Calculated properties

Within DFT (r2SCAN), a freestanding (110) thin film (t = 0.68 nm) of MoSi$_{2}$ (I4/mmm) (3 atomic layers, with 5.6 O atoms/nm² adsorbed in an ordered layer on the top face) (remark: not checked against measurements) is found to have an adsorption energy per O atom (against ½ O2, negative if bound, without zero-point energy) of -3.23 eV.